wurtzite ZnO, substitutional Se on the O site (Se_O), zero net charge; DFT-r2SCAN; distance from Se to Zn (the 3 nearest Zn): 2.33 Å; stretching force constant between Se and Zn (the 3 nearest Zn): 7.3 eV/Å²; distance from Se to Zn (the 4th nearest Zn): 2.35 Å; stretching force constant between Se and Zn (the 4th nearest Zn): 6.5 eV/Å²